Computed values

crystal; system; method; net spin on all the As atoms [electrons]; net spin on all the B atoms [electrons]; net spin on all the Ga atoms [electrons]; net spin on all the H atoms [electrons]
GaAs; (H_i + B_Ga) complex, 0 charge state, S = 1/2, near-C3v symmetry; PBEsol on HSE06 geometries; 0.64; 0.11; 0.14; 0.12